Calculations on SiCl(CH3)2 adsorbed on the Ir (111) facet with r²SCAN+rVV10//rev-vdW-DF2 (remark: the same calculation in rev-vdW-DF2 missed its lab check) yield an E_form using CH4, SiH4, HCl and H2 gases as references of -2.57 eV.